First-principles data

| formula | symmetry | case | functional | result |
|---|---|---|---|---|
| Si2CGe | #156 | (0001) in-plane biaxial strain of +3%, no out-of-plane cell relaxation | GGA-PBEsol | DOS near EF (about ±0.2 eV) 0.129 states/eV per atom; avg. in-plane stress (+ = tension) 6.546 GPa |
| LiTaS3 | R3c | - | r²SCAN | lowest q = 0 optical phonon frequency ν_opt (minus sign if imaginary) 62.71 cm-1 |
| Ti9Nb | #187 | - | CHGNet 0.3.0 (machine-learned potential) | mean atomic volume 17.5 Å3/atom |
| Cd3F2Br2Cl2 | Fmmm | +1% uniaxial strain along [010] | revPBE+D3 | energy relative to the unstrained structure 0.301 meV/atom; σ (uniaxial, tension positive) 0.309 GPa |